First-principles data

With SevenNet-0 (machine-learned potential), we obtain for IrMn₃N (Pm-3m) an E_form of -0.2 eV atom⁻¹.
Calculations on CoPt₂Al₂ (Imm2) with DFT (PBE) yield an E_form of -0.5 eV atom⁻¹.
With PBE+D2, we obtain for SnGe₇ (P-43m) (remark: doubtful: it includes the strain energy of another functional's geometry) an E_form of 0.0 eV atom⁻¹.
Calculations on Sn₃S₂Se₄ (C2/m) (C2/m site ordering, fraction of unlike pairs = 44%) with r2SCAN+rVV10 (remark: doubtful: it includes the strain energy of another functional's geometry) yield an E_form of -0.5 eV atom⁻¹.
Calculations on NbW2C3 (P3m1) (P3m1 order with 17% unlike pairs) with PW91 yield an E_form of 0.3 eV atom⁻¹.
Calculations on In₃NP₂ (P3m1) with PET-MAD-S 1.6 (machine-learned potential) yield an E_form of -0.1 eV atom⁻¹.
Calculations on HfZr2TiSe8 (Amm2) with vdW-DF yield an E_form of -1.3 eV atom⁻¹.
Calculations on Sn3Ge2Si (Imm2) with PET-OMat-S (machine-learned potential) yield an E_form of 0.1 eV atom⁻¹.
With DFT (r2SCAN), we obtain for KLaHf₂O₆ (Pmm2) an E_form of -3.6 eV atom⁻¹.
Calculations on SnTe (P6₃/mmc) with DFT (LDA) (remark: doubtful: it includes the strain energy of another functional's geometry) yield an E_form of -0.1 eV atom⁻¹. Measurements on SnTe (cubic, Fm-3m) find a formation enthalpy of -61.1 kJ/mol.
With DFT (PBEsol), we obtain for TiNbNi₄Al₂ (R-3m) (remark: doubtful: it includes the strain energy of another functional's geometry) an E_form of -0.5 eV atom⁻¹.
Calculations on NbWCP (Pmma) with DFT (r2SCAN) yield an E_form of -0.2 eV atom⁻¹.
Calculations on PdAuSn₂ (P-3m1) with DFT (PBE) yield an E_form of -0.4 eV atom⁻¹.
With rev-vdW-DF2, we obtain for Sn₃N₄ (I-43d) an E_form of 0.3 eV atom⁻¹.
Calculations on Ru₃Ir₂Co (P-3m1) with DFT (r2SCAN) (remark: doubtful: it includes the strain energy of another functional's geometry) yield an E_form of 0.1 eV atom⁻¹.
With DFT (PBE), we obtain for tetragonal CaTiO₃ perovskite an E_form of -3.1 eV atom⁻¹. Experiment gives CaTiO3 (Pnma) a formation enthalpy of -1660.6 kJ/mol (298 K).
Calculations on YAuAl (F-43m) with DFT (PBEsol) yield an E_form of -0.6 eV atom⁻¹.
Calculations on LiAgB2Si2 (P-3m1) with DFT (PBEsol) (remark: doubtful: it includes the strain energy of another functional's geometry) yield an E_form of 0.1 eV atom⁻¹.
With MACE-MPA-0 (machine-learned potential), we obtain for VMoSi₄ (F222) an E_form of -0.5 eV atom⁻¹.
Calculations on AlCo2Ni (P21/m) with DFT (r2SCAN) (remark: doubtful: it includes the strain energy of another functional's geometry) yield an E_form of -0.2 eV atom⁻¹.
With DFT (LDA), we obtain for HCoSe2 (Cmcm) an E_form of -0.2 eV atom⁻¹.
With DFT (LDA), we obtain for AgSe2NbO7 (Cmcm) (remark: doubtful: it includes the strain energy of another functional's geometry) an E_form of -1.5 eV atom⁻¹.
With PET-MAD-S 1.6+D3(BJ) (machine-learned potential), we obtain for IrSbS (Pmn2₁) an E_form of -0.6 eV atom⁻¹.
Calculations on WTaTe₄ (P-3m1) with rVV10 yield an E_form of -0.1 eV atom⁻¹.